Calculated properties

Compound & Case & Functional & Remark & Result \\
\hline
amorphous HfO2 with 6.7 OH per nm² & reaction C6H15OSi* + H2O → C6H16OSi + OH* at a full inhibitor layer of butyl(dimethylamino)dimethylsilane (bound by SiMe2(nBu)(NMe2) + H* → SiC6H15* + C2H7N; 2.5 per nm²), 1.19 nm² cell, gas at 10 Pa & transition-state theory on HSE06-D3(BJ)//r²SCAN+rVV10 & r2SCAN+rVV10 missed its lab check on layers' densities and losses; crowded by its periodic images; one patch of a glass that a learned potential made & Arrhenius activation energy of the reaction from the adsorbed state (250 °C) 0.56 eV; log10 of the rate constant of the reaction from the adsorbed state in s⁻¹ (250 °C) 7.8; log10 of the reaction probability per collision (250 °C) -4.8 \\
bare TiN(100) & MoCl5 adsorbed on a full inhibitor layer of pentanenitrile (bound by BuCN → C5H8N* + ½ H2; 2.8 per nm²), 1.78 nm² cell, gas at 10 Pa & transition-state theory on optB88-vdW//r²SCAN+rVV10 & not checked against measurements; with estimated vibrations & log10 of the equilibrium fractional coverage by the intact molecule, ignoring reactions (400 °C) 0.0 \\
clean W(110) surface & reaction MoO2Br2 → MoO2Br* + Br* at a full inhibitor layer of bis(dimethylamino)dimethylsilane (bound by SiMe2(NMe2)2 → SiC4H12N* + C2H6N*; 1.3 per nm²), simulation cell cross-section 1.48 nm² & rev-vdW-DF2//r²SCAN+rVV10 & not checked against measurements; other bonds change too; the inhibitors move aside, over an unknown barrier & reaction energy (from the separated reactants to the adsorbed products) -3.90 eV \\
(101) surface of α-cristobalite SiO2 with 4.9 single Si-OH groups per nm² & reaction O-H* + MoCl5 → O-MoCl4* + HCl, 1.63 nm² supercell, gas pressure 10 Pa & transition-state theory on HSE06-D3(BJ)//r²SCAN+rVV10 & r2SCAN+rVV10 missed its lab check on sticking probabilities; a lower path may exist; a proton moves first, over the path's highest saddle & log10 of the reaction probability per collision (250 °C) -1.5 \\